DFT results

| Compound | Theory | Energy change on exchange with a surface atom [eV] |
|---|---|---|
| In adatom on Fe(100) | RPBE | 0.219 |